First-principles data

Q: What does PBEsol give for Ba2Ag2AsSb [P-6m2, #187]?
A: The G_VRH is 29.47 GPa, the Hill Young's modulus E_H is 73.46 GPa, the elastic stiffness constant C11 is 108.4 GPa, the elastic stiffness constant C12 is 39.26 GPa, the elastic stiffness constant C13 is 26.50 GPa and the elastic stiffness constant C33 is 58.05 GPa.

Q: What does PET-MAD-S 1.6 (machine-learned potential) give for BaZnGa2Al [I-4m2, #119] (-2% uniaxial strain along [001])?
A: The average volume per atom is 22.0 Å³ per atom.

Task: estimate the MACE-MPA-0 (machine-learned potential) result for PtAu2Cu9 [P-3m1] (remark: without LO-TO splitting).
Answer: ω_max(Γ) 210 cm^-1

Task: estimate the SevenNet-l3i5 (machine-learned potential) result for CdSbP [I212121].
Answer: formation energy per atom -0.03 eV per atom